DFT-PBEsol run on GaAl2Sb3 in P3m1 finished: theoretical smallest direct gap = 0.479 eV
PW91 run on tetragonal zirconia in P42/nmc, #137, under biaxial strain of +3% in the (001) plane finished: theoretical smallest direct gap = 3.569 eV [lab value: ZrO2 (tetragonal, P42/nmc): smallest direct gap 5.87 eV (film, nanostructure, 5 nm layers in Al2O3 nanolaminate, Al2O3 absorption subtracted, optical transmission and reflection)]